Computed values

1. amorphous In-Ga oxide (In:Ga = 1:2), In atom (bonded to 4 O and 1 H; to 5 O without the defect; 2.12 Å from the defect) at an O vacancy with two H 3.5 and 4.1 Å away (charge 0; as two H on metals; the missing O was bonded to 1 In and 2 Ga; the metals nearest to the vacant site are Ga at 2.0 Å, In at 2.0 Å, Ga at 2.3 Å, In at 3.0 Å and In at 3.5 Å): HSE06 on r2SCAN geometries (remark: such values missed their lab check, which had only other elements; a learned potential made the glass; the sign means little, as η is near 1) ¹¹⁵In NMR quadrupolar coupling parameter C_Q -244 MHz